Calculated properties

Pt substituting for Ru (Pt_Ru) in tetragonal Sc₄RuAg (P4/mmm) (substitution level 1/4) was studied in DFT-LDA, where its D(E) averaged from about 0.4 eV below to about 0.4 eV above E_F equals 1.330 states/eV per atom.
N substituting for S (N_S) (6-fold site) in rhombohedral Ca₃Sc₃ZnS₈ (R-3m) (substitution level 1/16) was studied in PET-OMAD-S (machine-learned potential), where its substitution energy E_sub equals 0.94 eV.
Within r2SCAN meta-GGA, rhombohedral ordered Ta₀.₅Nb₀.₅VO₃ (R3) is found to have a D(E) averaged from about 0.4 eV below to about 0.4 eV above E_F of 0.279 states/eV per atom, a spin polarisation in the vicinity of the Fermi level of -48.56 % and a largest atomic spin magnetic moment of 2.040 μ_B.
A neutral Si antisite on the Al site (Si_Al) in trigonal Sc₃MnAl₃Si₂ (P31m) (pure-element reservoirs, 27-atom supercell) was studied in HSE06 hybrid DFT (remark: not the ground state; doubtful: it includes the strain energy of another functional's geometry), where its ΔE_f equals 0.33 eV.
Within HSE06 hybrid DFT, monoclinic La₆NO₅ (C2/m) is found to have a D(E) averaged from about 0.4 eV below to about 0.4 eV above E_F of 0.342 states/eV per atom.
Se substituting for Br (Se_Br) in rhombohedral KSrBr₃ (R-3) (4.17% Se doping) was studied in HSE06 hybrid DFT, where its lattice parameter a equals 7.971 Å, its c equals 21.95 Å, its average distance from the dopant site to its 4 nearest neighbors equals 3.266 Å and its change in cell volume per atom equals 0.363 %.
Within PET-OMAD-S (machine-learned potential), LaCu6Si2 (P4/mmm) is found to have a G_Hill of 52.04 GPa, a Hill-averaged Young's modulus of 136.4 GPa, a C11 of 203.6 GPa, a C12 of 49.85 GPa, a C13 of 101.5 GPa and a C33 of 169.6 GPa.
Within r2SCAN+D3(BJ), a nanosheet of monoclinic NbWS₄ (Cm) (1L nanosheet) is found to have a ΔH_f of -1.03 eV per atom.
Within SevenNet-l3i5 (machine-learned potential), a neutral In antisite on the Zn site (In_Zn) in orthorhombic ZnInNO (Pca2₁) (pure-element reservoirs, 32-atom supercell) is found to have a ΔE_f of 0.49 eV.
Se substituting for Cl (Se_Cl) (site 2 of 2) in tetragonal ordered AgCl₀.₇₅Br₀.₂₅ (I-42m) (substitution level 1/12) was studied in DFT (PBEsol), where its substitution energy E_sub equals 1.36 eV.
Within r2SCAN meta-GGA, Te substituting for P in Ba5SbP2 (Fmmm) (1 in 8) is found to have a D(E) averaged from about 0.4 eV below to about 0.4 eV above E_F of 0.579 states/eV per atom.
trigonal Ba₂Ag₆In (P-3m1) was studied in mBEEF, where its D(E) averaged from about 0.2 eV below to about 0.2 eV above E_F equals 0.430 states/eV per atom.
rhombohedral Ba₂PtGa (R3m) was studied in r2SCAN+D3(BJ)-ATM, where its volume per atom equals 38.1 Å^3/atom.
tetragonal NbIr₂Rh (P4/mmm) was studied in HSE06 hybrid DFT, where its D(E) averaged from about 0.4 eV below to about 0.4 eV above E_F equals 0.296 states/eV per atom.
Within optB88-vdW, a nanosheet of trigonal ordered In₀.₅Ga₀.₅Te (P-3m1) (3L) (remark: doubtful) is found to have an E_vac − E_VBM of 5.07 eV.
triclinic copper niobate (P-1) was studied in PBEsol+DMFT (remark: not the ground state), where its maximum PM-phase persistent d-shell moment equals 0.860 μ_B and its maximum instantaneous local moment of a d shell equals 0.948 μ_B.
MgSc6Sn (P-6m2) was studied in DFT-LDA, where its computed band gap E_g equals 0.00 eV.
Within HSE06 hybrid DFT, tetragonal ordered Li₂S₀.₅Se₀.₅ (P4/mmm) is found to have a computed band gap E_g of 3.88 eV.
A (100) slab of monoclinic Fe₅Rh (C2/m) (4.3 Å thick) was studied in r2SCAN+rVV10, where its D(E) averaged from about 0.2 eV below to about 0.2 eV above E_F equals 0.908 states/eV per atom, its spin polarisation in the vicinity of the Fermi level equals -71.63 % and its largest atomic spin magnetic moment equals 3.269 μ_B.
A (110) slab of tetragonal LaY₂Cu (P4/mmm) (9.9 Å thick) was studied in mBEEF (remark: doubtful: it includes the strain energy of another functional's geometry), where its surface energy per unit area equals 0.80 J/m².
Within MS-B86bl, Cr substituting for W (Cr_W) in trigonal WTi₂SiC₄ (P3m1) (substitution level 1/4) is found to have a net μ_spin per cell of 2.024 μ_B and a largest atomic spin magnetic moment of 2.018 μ_B.
Within PET-OMat-S (machine-learned potential), a neutral Zr-on-Zn antisite in ZrCu2Zn (Fm-3m) (32-atom cell, from the pure elements) is found to have a ΔE_f of 1.45 eV.
A neutral Sn vacancy (V_Sn) (site 1 of 2) in tetragonal Pd₁₂AuSn₃ (P4/mmm) (pure-element reservoirs, 32-atom supercell) was studied in r2SCAN meta-GGA, where its ΔE_f equals 3.25 eV.
beta-diniobium carbide was studied in r2SCAN-L, where its D(E) averaged from about 0.4 eV below to about 0.4 eV above E_F equals 0.493 states/eV per atom.
Within r2SCAN+SOC, rhombohedral BaLaTe₂ (R3m) is found to have a D(E) averaged from about 0.4 eV below to about 0.4 eV above E_F of 0.525 states/eV per atom.
rhombohedral ZrPd₄Al₃ (R-3m) was studied in HSEsol, where its computed band gap E_g equals 0.00 eV.
Within DFT (PBEsol), rhombohedral Rh₂Co₅Ni (R3m) is found to have a lattice parameter a of 2.547 Å, a c of 48.89 Å, a crystal density of 10.14 g/cc, an average distance from each atom to its closest neighbor of 2.459 Å and a min. internuclear distance of 2.419 Å.
rhombohedral Sc₄IrNi₂Zn (R-3m) was studied in DFT (PBEsol), where its D(E) averaged from about 0.4 eV below to about 0.4 eV above E_F equals 0.656 states/eV per atom.
A (010) slab of monoclinic LaBiO₂Se (P2₁/m) (8.1 Å thick) was studied in mTASK, where its EA equals 0.71 eV.
The (10-10) surface of Y3PtAl3Ge2 (P-62m) (18.0 Å film) was studied in DFT-LDA (remark: doubtful: it includes the strain energy of another functional's geometry), where its surface energy per unit area equals 1.35 J/m².
Within DFT (PBEsol), a (001) slab of orthorhombic TiNb₂Si₆ (C222) (13.1 Å thick) is found to have a surface energy per unit area of 2.48 J/m².
Within N12, the (10-10) surface of BaMg2 (P63/mmc) (17.0 Å film) is found to have an E_vac − E_F of 2.15 eV.